{"formula": "(001)-oriented CuAl4As3Te2 surface", "sg": "I-4m2, no. 119", "xc": "DFT-r2SCAN", "remark": "may be polar", "surface energy [J/m²]": 1.1}